DFT results

| Formula | Space group | System | Method | Remark | Result |
|---|---|---|---|---|---|
| Pd4Ni | No. 166 | magnetic moments reversed on every other (11-20) plane | DFT (r2SCAN) | - | net magnetic moment 0.00 μB per atom |
| Pb2Zn3SeTe4 | I4mm | - | DFT (r2SCAN) | - | formation energy -0.27 eV per atom |
| Zr4CdC3 | No. 194 | - | PET-OMAD-S (machine-learned potential) | - | shear modulus (Hill average) 69.59 GPa; Young's modulus (Hill average) 176.3 GPa; elastic constant C11 266.4 GPa; elastic constant C12 82.96 GPa; elastic constant C13 65.27 GPa; elastic constant C33 193.2 GPa |
| MnFe3Co3Pt | No. 99 | -3% biaxial strain in (001), no Poisson relaxation | PET-OMat-S (machine-learned potential) | not the ground state | energy relative to the unstrained cell 17.67 meV/atom; mean in-plane stress, positive in tension -5.154 GPa |
| Au6InSb | Pmm2 | -3% uniaxial strain along [100] | hybrid DFT (HSE06) | doubtful: the k-mesh, or the interpolation on it, may be too coarse | density of states within about 0.2 eV of the Fermi level 0.256 states/eV per atom |
| Fe5Al3 | No. 65 | - | PET-OMat-S (machine-learned potential) | - | shear modulus (Hill average) 83.38 GPa; Young's modulus (Hill average) 208.2 GPa; Poisson's ratio (Hill average) 0.248; longitudinal speed of sound in a polycrystal 6.220 km/s; transverse speed of sound in a polycrystal 3.599 km/s; elastic Debye temperature 525.2 K |
| D024 TiPt3 | - | - | vdW-DF-cx | - | density of states within about 0.4 eV of the Fermi level 0.537 states/eV per atom |
| NbW3S4Se4 | No. 44 | - | r²SCAN+D3(BJ) | - | volume 19.6 Å³ per atom |